Crystal & Space group & System & Theory & Result \\
\hline
Y5Ge3 & No. 193 & (10-12) surface plane & r2SCAN+rVV10 & E_vac − EF 3.5 eV \\
InNbF8 & No. 2 & (001) surface plane & band alignment in G0W0 (on r2SCAN's bands) & ionization energy (G0W0) 12.92 eV; one-shot GW electron affinity at the most stable facet 3.71 eV \\
Mg3NiO4 & No. 65 & - & r2SCAN+U & shear elastic modulus 129 GPa; Young's modulus E 311 GPa \\
BaPdPt2 & No. 8 & (001) surface plane & r2SCAN & specific surface energy 1.0 J/m² \\
IrPtZn2 & No. 225 & - & r2SCAN & formation energy from the elements -0.4 eV per atom \\
BaRu2Al5 & No. 12 & - & r2SCANh & magnetic moment per atom 0.0 μB/atom \\
Y5N3Te3 & No. 63 & - & r2SCAN & shear elastic modulus 18 GPa; Young's modulus E 44 GPa \\
PdTi35N36 & No. 123 & - & r2SCAN & volume 10 A^3/atom \\
La3Ga3Mo2O12 & No. 230 & - & r2SCAN & shear elastic modulus 60 GPa; Young's modulus E 159 GPa \\
YBi3O6 & I-42m & - & r2SCAN & mass density 7.95 g/cm³; formation energy ΔEcp relative to the most competing phases 15 meV/atom; cohesive energy per atom 4.73 eV per atom \\
RuOs3 & No. 59 & - & r2SCAN & mass density 20.10 g/cm³; formation energy ΔEcp relative to the most competing phases 0 meV/atom; cohesive energy per atom 7.61 eV per atom; DOS at EF 0.60 per eV per atom \\
KCoGa6 & No. 123 & - & r2SCAN+rVV10 & mass density 5.75 g/cm³; formation energy ΔEcp relative to the most competing phases 100 meV/atom; cohesive energy per atom 3.14 eV per atom; DOS at EF 0.30 per eV per atom \\